Bi4S3 (C2/m) was studied in rev-vdW-DF2, where its near-Fermi-level density of states (DOS, window half-width ≈ 0.4 eV) equals 0.209 states/eV per atom.